Computed values

TaLi₅O₅ (space group C2/m), lithium-on-tantalum antisite defect, in the growth limit that most favours this defect
functional: r2SCAN with HSE06 band edges
remark: further charges may be stable
formation energy with Fermi level at valence band top (charge -3): 10.42 eV
formation energy with Fermi level at valence band top (charge -4): 13.88 eV

SnBeAg₂S₄ (space group I4̄), nitrogen incorporated on the sulfur sublattice, in the growth limit that most favours this defect
functional: r2SCAN with HSE06 band edges
formation energy with Fermi level at valence band top (charge +1): 3.99 eV
formation energy with Fermi level at valence band top (charge 0): 3.24 eV
formation energy with Fermi level at valence band top (charge -1): 4.00 eV

Al₂Ag₂TeSe₃ (space group C2), missing selenium atom, 4c site (0.25, 0.27, 0.71), most favorable growth conditions for this defect
functional: r2SCAN+rVV10 with HSE06 band edges
formation energy with Fermi level at valence band top (charge +2): 0.86 eV
formation energy with Fermi level at valence band top (charge 0): 1.76 eV
formation energy with Fermi level at valence band top (charge -1): 3.56 eV
formation energy with Fermi level at valence band top (charge -2): 5.94 eV

chalcopyrite MgSiAs2 (space group I-42d), Mg vacancy, in the growth that favours it most
functional: r2SCAN with HSE06 band edges
formation energy with Fermi level at valence band top (charge -1): 2.68 eV
formation energy with Fermi level at valence band top (charge -2): 3.49 eV